Calculated properties

1. CaFe$_{2}$Al$_{9}$ (#191): r²SCAN mean combined spin moment of each Fe atom and the polarization it induces 0.79 μ_B
2. Ca₂CuTeO₆ (P2₁/c): r²SCAN+U mean combined spin moment of each Cu atom and the polarization it induces 1 μ_B
3. EuPd$_{2}$Si$_{2}$ (#139): r²SCAN+U mean combined spin moment of each Eu atom and the polarization it induces 7.26 μ_B
4. Zn$_{2}$Pt$_{2}$O$_{7}$ (#227): r²SCAN mean combined spin moment of each Pt atom and the polarization it induces 0.58 μ_B